Calculations on O in P4₂/mnm, no. 136 (under 4 GPa pressure) with r²SCAN+D3(BJ) yield a maximum local spin moment of 0.831 Bohr magnetons and a 50th-percentile optical transition energy of 15.15 eV.

Calculations on Pt₂CoMgB in P4/mmm, no. 123 (at the lattice parameters of MgCoNi₂B) with vdW-DF yield a maximum local spin moment of 0.000 Bohr magnetons.